Simulation summary

[LAK] rhombohedral KCu4Sb2 (R-3m, #166), r2SCAN-relaxed structure: mean Fermi velocity v_F = 8.48 ×10⁵ m/s
[r²SCAN] K (Fm-3m), r2SCAN structure: mean Fermi velocity v_F = 8.43 ×10⁵ m/s
[r²SCAN] rhombohedral Ni3AuSi6 (R-3m, #166), r2SCAN-relaxed structure: mean Fermi velocity v_F = 10.1 ×10⁵ m/s
[LAK] hexagonal LaRh3Si2 (P6/mmm, #191), r2SCAN-relaxed structure: mean Fermi velocity v_F = 8.34 ×10⁵ m/s
[r²SCAN + spin-orbit coupling] MgCu2-type BaPd2, r2SCAN-relaxed structure: mean Fermi velocity v_F = 4.56 ×10⁵ m/s
[r²SCAN] hexagonal Zr5RuSb3 (P63/mcm, #193), r2SCAN-relaxed structure: mean Fermi velocity v_F = 2.61 ×10⁵ m/s
[LAK] orthorhombic I (iodine) (Immm, #71), structure optimized with r2SCAN, axes chosen so that c > b > a (remark: without dispersion, so weakly bound layers or chains may lie too far apart; the lattice has imaginary phonons at 295 K in one or more functionals): mean Fermi velocity v_F = 13.8 ×10⁵ m/s
[GGA-PBEsol] orthorhombic NaIrO3 (Cmcm, #63), r2SCAN-optimized geometry with lattice parameters a < c < b: mean Fermi velocity v_F = 2.89 ×10⁵ m/s
[HSE] rhombohedral CaIr3Si7 (R-3c, #167), r2SCAN-relaxed structure: mean Fermi velocity v_F = 4.61 ×10⁵ m/s
[r²SCAN] KAg2 (P63/mmc), r2SCAN structure: mean Fermi velocity v_F = 8.95 ×10⁵ m/s
[r²SCAN] Ti2PbC MAX phase, r2SCAN-relaxed structure: mean Fermi velocity v_F = 5.18 ×10⁵ m/s
[LAK] tetragonal Nb5Pd4As4 (I4/m, #87), r2SCAN-relaxed structure: mean Fermi velocity v_F = 3.15 ×10⁵ m/s
[GGA-PBEsol] orthorhombic LuPt2Si (Pnma, #62), r²SCAN geometry, cell setting with c < b < a: mean Fermi velocity v_F = 4.30 ×10⁵ m/s
[GGA-PBEsol] NiBi3 (Pnma), r2SCAN structure, axes b < a < c (remark: without dispersion, so weakly bound layers or chains may lie too far apart): mean Fermi velocity v_F = 4.53 ×10⁵ m/s
[GGA-PBEsol] orthorhombic Lu4Ni13C4 (Cmmm, #65), at the r2SCAN equilibrium geometry, lattice constants ordered c < a < b: mean Fermi velocity v_F = 2.29 ×10⁵ m/s
[GGA-PBEsol] orthorhombic MoCo2B4 (Immm, #71), structure optimized with r2SCAN, axes chosen so that c > b > a: mean Fermi velocity v_F = 4.48 ×10⁵ m/s